| Compound | Theory | Remark | Result |
|---|---|---|---|
| TaV on top of amorphous hafnium silicate | r²SCAN | a learned potential made the glass | metal work function after separation from the dielectric 3.804 eV; rigid work of separation 2.496 J m-2 |
| largely disordered CaRu on top of amorphous zirconia, with 4.5 O/nm² at the interface | r²SCAN | a learned potential made the glass | metal work function after separation from the dielectric 3.108 eV |
| crystalline Hf3MoN4 on amorphous HfO2 | r²SCAN | a learned potential made the glass | metal work function after separation from the dielectric 2.798 eV; rigid work of separation 2.750 J m-2 |
| crystalline hafnium on top of amorphous hafnium silicate | r²SCAN | a learned potential made the glass | metal work function after separation from the dielectric 4.260 eV; rigid work of separation 3.117 J m-2 |
| largely disordered Hf₃Ni on top of amorphous alumina, with 7 O/nm² at the interface | r²SCAN | a learned potential made the glass | metal work function after separation from the dielectric 3.733 eV |
| largely disordered AlSr on top of amorphous alumina | r²SCAN | a learned potential made the glass | metal work function after separation from the dielectric 2.698 eV; rigid work of separation 2.517 J m-2 |
| Al3Cd on amorphous HfO2 | r²SCAN | a learned potential made the glass | metal work function after separation from the dielectric 4.135 eV; rigid work of separation 2.013 J m-2 |
| largely disordered Ir3Sr on amorphous ZrO2 with 4.5 O/nm² between them | r²SCAN | a learned potential made the glass | metal work function after separation from the dielectric 3.220 eV |
| Y₃Os on top of amorphous zirconia | r²SCAN | a learned potential made the glass | metal work function after separation from the dielectric 3.082 eV |
| largely disordered PbTi on top of amorphous hafnium oxide, with 2 O/nm² at the interface | r²SCAN | a learned potential made the glass | metal work function after separation from the dielectric 3.924 eV; rigid work of separation 2.796 J m-2 |
| crystalline Mo3HfN4 on amorphous ZrO2 | r²SCAN | a learned potential made the glass | metal work function after separation from the dielectric 3.291 eV; rigid work of separation 2.541 J m-2 |
| crystalline V3YN4 on amorphous ZrO2 | r²SCAN | a learned potential made the glass | metal work function after separation from the dielectric 2.834 eV; rigid work of separation 2.089 J m-2 |
| crystalline HfTiN₂ on top of amorphous zirconia, with 2 O/nm² at the interface | r²SCAN | a learned potential made the glass | metal work function after separation from the dielectric 5.092 eV; rigid work of separation 4.329 J m-2 |
| Mo₃Ir on top of amorphous zirconia | r²SCAN | a learned potential made the glass | metal work function after separation from the dielectric 4.113 eV; rigid work of separation 2.743 J m-2 |
| Mg on amorphous Al2O3 | r²SCAN | a learned potential made the glass | metal work function after separation from the dielectric 3.620 eV |
| crystalline CrMo on top of amorphous zirconia, with 2 O/nm² at the interface | r²SCAN | a learned potential made the glass | metal work function after separation from the dielectric 4.623 eV; rigid work of separation 3.354 J m-2 |
| crystalline Hf₃NbC₄ on top of amorphous hafnium oxide, with 2 O/nm² at the interface | r²SCAN | a learned potential made the glass | metal work function after separation from the dielectric 5.281 eV; rigid work of separation 3.411 J m-2 |
| crystalline Nb₃TiN₄ on top of amorphous hafnium silicate, with 7 O/nm² at the interface | r²SCAN | a learned potential made the glass | metal work function after separation from the dielectric 6.005 eV |
| crystalline PdTc on top of amorphous alumina, with 2 O/nm² at the interface | r²SCAN | a learned potential made the glass | metal work function after separation from the dielectric 5.371 eV; rigid work of separation 1.742 J m-2 |
| crystalline CuZn on top of amorphous hafnium oxide, with 7 O/nm² at the interface | r²SCAN | a learned potential made the glass | metal work function after separation from the dielectric 5.306 eV; rigid work of separation 3.653 J m-2 |
| largely disordered PbRu on top of amorphous hafnium oxide, with 7 O/nm² at the interface | r²SCAN | a learned potential made the glass | metal work function after separation from the dielectric 4.253 eV |
| crystalline Mo₃TaN₄ on top of amorphous alumina, with 2 O/nm² at the interface | r²SCAN | a learned potential made the glass | metal work function after separation from the dielectric 4.618 eV; rigid work of separation 2.423 J m-2 |
| MgPt on top of amorphous hafnium oxide | r²SCAN | a learned potential made the glass | metal work function after separation from the dielectric 3.522 eV; rigid work of separation 2.286 J m-2 |
| crystalline Mo₃Ta on top of amorphous alumina | r²SCAN | a learned potential made the glass | metal work function after separation from the dielectric 4.522 eV; rigid work of separation 2.717 J m-2 |
| crystalline RuW on top of amorphous zirconia, with 2 O/nm² at the interface | r²SCAN | a learned potential made the glass | metal work function after separation from the dielectric 5.099 eV; rigid work of separation 2.997 J m-2 |
| crystalline Zr₃HfN₄ on top of amorphous hafnium oxide, with 2 O/nm² at the interface | r²SCAN | a learned potential made the glass | metal work function after separation from the dielectric 4.686 eV; rigid work of separation 4.029 J m-2 |
| Zr₃Ir on top of amorphous alumina | r²SCAN | a learned potential made the glass | metal work function after separation from the dielectric 3.294 eV; rigid work of separation 3.381 J m-2 |
| crystalline TaZrN2 on amorphous Al2O3 | r²SCAN | a learned potential made the glass | metal work function after separation from the dielectric 4.289 eV; rigid work of separation 0.977 J m-2 |
| PtRu on top of amorphous alumina | r²SCAN | a learned potential made the glass | metal work function after separation from the dielectric 4.997 eV; rigid work of separation 1.436 J m-2 |
| crystalline MoPt on amorphous ZrO2 with 4.5 O/nm² between them | r²SCAN | a learned potential made the glass | metal work function after separation from the dielectric 5.774 eV; rigid work of separation 3.484 J m-2 |
| crystalline TaVN₂ on top of amorphous alumina | r²SCAN | a learned potential made the glass | metal work function after separation from the dielectric 2.992 eV; rigid work of separation 1.672 J m-2 |
| W₃Mn on top of amorphous alumina | r²SCAN | a learned potential made the glass | metal work function after separation from the dielectric 4.169 eV; rigid work of separation 2.529 J m-2 |